{"formula": "(010)-oriented MgLa2ZrO6 surface", "sg": "P2_1/c", "case": "5.8 Å thick", "xc": "TM", "ionization potential [eV]": 5.11}
{"formula": "InBi2Te4", "sg": "R-3m", "case": "neutral Te-on-In antisite, 28-atom cell", "xc": "DFT-LDA", "DOS within ~0.4 eV of EF [states/eV per atom]": 0.361}
{"formula": "Nb2WTiSi4", "sg": "Pmm2", "case": "Ta substituting for W, 1 in 4", "xc": "HSE06 hybrid DFT", "remark": "doubtful: the cell isn't fully relaxed", "energy of substitution [eV]": -0.74}
{"formula": "MgY3Ir2RhZn2", "sg": "Amm2", "xc": "DFT (PBEsol)", "DOS within ~0.2 eV of EF [states/eV per atom]": 0.523, "shear modulus (VRH average) [GPa]": 39.08, "Hill Young's modulus EH [GPa]": 105.0, "Poisson's ratio (Voigt–Reuss–Hill average)": 0.343, "polycrystalline longitudinal sound velocity [km s⁻¹]": 4.294, "speed of sound (shear waves, polycrystal) [km s⁻¹]": 2.097}
{"formula": "Fe4Pt", "sg": "I4/m", "case": "(110) surface, 4.6 Å film", "xc": "HISS", "calculated energy gap [eV]": 0.00}
{"formula": "Li5NbO5", "sg": "C2/c", "case": "neutral O vacancy (site 2 of 3), 44-atom host supercell", "xc": "DD-r2SCANH", "calculated widest gap in the density of states around EF [eV]": 3.491, "calculated energy of the lowest unoccupied state relative to the highest occupied state [eV]": 3.449}
{"formula": "TiCo2P2", "sg": "P-3m1", "case": "(11-20) surface, 3.6 Å film", "xc": "r2SCAN meta-GGA", "DOS within ~0.2 eV of EF [states/eV per atom]": 0.505, "spin polarization ratio near the Fermi energy [%]": -40.50, "maximum spin magnetic moment on a single atom [μB]": 1.682}
{"formula": "CsLaTe2", "sg": "R3m", "case": "(11-20) surface, 11.7 Å film", "xc": "DFT (PBEsol)", "electron affinity (EA) [eV]": 2.65}
{"formula": "Ti3Co2Cu", "case": "(110) slab, t ≈ 8 Å, outermost Co atoms replaced with Ru", "xc": "DFT (PBEsol)", "work function [eV]": 4.34}
{"formula": "(001)-oriented Sr2FeO3 surface", "sg": "Immm", "case": "12.4 Å thick", "xc": "MVS", "magnetization M [μB/atom]": 0.66}
{"formula": "BaIr2PdGa4", "sg": "R-3m", "case": "(11-20) surface, 4.3 Å film", "xc": "HSE06 hybrid DFT", "DOS within ~0.2 eV of EF [states/eV per atom]": 0.474}
{"formula": "Al7P2As3Sb2", "sg": "R3m", "case": "neutral As vacancy (site 3 of 3), 56-atom supercell, elemental reference states", "xc": "optB86b-vdW", "remark": "doubtful: it includes the strain energy of another functional's geometry", "E_form [eV]": 3.74}
{"formula": "(10-10)-oriented BaPd2Au surface", "sg": "R-3m", "case": "8.0 Å thick", "xc": "optB88-vdW", "work function [eV]": 3.89}
{"formula": "YPtPdIn", "sg": "F-43m", "xc": "PBEsol+DMFT", "calculated energy gap [eV]": 0.00}
{"formula": "TaWMo2", "sg": "Immm", "xc": "DFT (PBEsol)", "cell volume per atom [Å³/atom]": 15.9}
{"formula": "(100)-oriented Be3ZnO4 surface", "sg": "I-42m", "case": "8.0 Å thick", "xc": "HISS", "ionization potential [eV]": 8.20}